crystal, case, method, remark, result
TiN(111)/o-Hf0.5Zr0.5O2/TiN(111) capacitor with 5.6 excess O atoms/nm², added O atom (bonded to 6 Ti at 2.12 to 2.25 Å; 1.1 Å into the electrode from the electrode's outer plane that the polarization points towards) at O on N's site (1.1 Å into the electrode from the electrode's outer plane that the polarization points towards) in a stack, LAK ΔSCF on r²SCAN geometries, atoms' shifts narrowly missed their lab check; one small model of the interface; the oxide has a head-to-head domain wall, "E_B(O 1s) relative to E_F, calibrated to one measured peak 532.00 eV"
a-SiO2 (4.1 OH/nm²), "surface O atom (bonded to H and Si, and to Hf of the adsorbate; donating an H bond to O; 0.9 Å below the adsorbate-free surface's top heavy atom) beside reacted Hf(NEtMe)4 (turned into C12H33HfN4 (with H from the slab, on O)), coverage 0.69 × 10¹⁴ cm⁻²", r²SCAN ΔSCF on r²SCAN+rVV10 geometries, "its lab check passed, but had no case like this; one small patch, and a learned potential made the glass; the surface is metastable, as it has a lower form; other products may be lower", binding energy E_b of the oxygen 1s level with respect to the vacuum level of the surface without adsorbates (calibrated to one measured line) 537.97 eV; O 1s binding energy shift relative to the substrate peak -0.23 eV; initial-state contribution to the O 1s core-level shift relative to the substrate peak -0.19 eV; final-state relaxation term in BE(O 1s) − BE(substrate O 1s) -0.04 eV